First-principles data

At the DFT-HSE06 level, V2AgO6(1 0 0) (space group P-1) (13.8 Å film) (remark: doubtful) shows an electron affinity of 6.2 eV.
At the DFT-HSE06 level, neutral interstitial oxygen (O_i) in Au2Zn3Sn2 (space group P63/mmc) (42-atom cell, from the pure elements) (remark: doubtful: it includes the strain energy of another functional's geometry) shows an energy of formation of -1.1 eV.
At the AM05 level, ZrTi2MoGe8 (space group C222) shows a density of states N(E) averaged over approximately EF ± 0.4 eV of 0.408 states/eV per atom.
At the DFT-r2SCAN level, LaPd2Ga2(1 0 0) (space group P4/nmm) (6.6 Å film) shows an avg. NN distance rNN of 2.610 angstrom, a slab thickness between the outermost nuclei of 4.731 angstrom and a separation of the closest pair of atoms of 2.437 angstrom.
At the HSE06+D3 level, a free-standing 2D crystal of ZnSbI (space group Cmcm) (1 layer) shows a computed smallest direct gap of 1.425 eV.
According to r2SCAN+SOC, the (110) surface of TiPtCuAl (space group F-43m) (6.5 Å film) has an E_surf of 1.8 J/m².
At the DFT (LDA) level, Ti6Al7 (space group R-3m) shows a density of states N(E) averaged over approximately EF ± 0.4 eV of 0.659 states/eV per atom.
According to DFT-HSE06, a neutral vacancy on the nickel sublattice (V_Ni) (site 3 of 5) in Mn2FePdNi8 (space group Amm2) (24-atom cell) (remark: doubtful: the cells may be in different spin or electronic states, so their differences needn't come from the stated change) has a density of states N(E) averaged over approximately EF ± 0.4 eV of 0.261 states/eV per atom, a near-EF spin polarization of -15.92 %, a net μ_spin per cell of 34.95 μ_B and a max. atomic spin moment ms of 4.067 μ_B.